Computed values

r²SCAN+rVV10 run on H-Si(111) surface with each top Si atom singly terminated, etch step (*Si)Si(OH)3 + H2O(g) → *SiH + Si(OH)4(g) (H2O breaking the last Si-Si back bond; once the site has reacted with 2 H2O), A_cell = 1.15 nm² (remark: its k-points omit Γ, so the gap may be too wide) finished: highest occupied level of the slab (before the step, relative to vacuum) = -4.86 eV, lowest unoccupied level of the slab (before the step, relative to vacuum) = -3.36 eV
r²SCAN+rVV10 run on α-cristobalite SiO2(101) surface with 4.9 single silanols/nm², etch step (*O)3Si(CH3) + H(g) → (*O)3Si(CH2•) + H2(g) (H• taking H), A_cell = 1.63 nm² finished: highest occupied level of the slab (before the step, relative to vacuum) = -7.98 eV, lowest unoccupied level of the slab (before the step, relative to vacuum) = -1.35 eV, change in the cell's outward dipole (at the transition state, from the surface before the step) = -0.03 e Å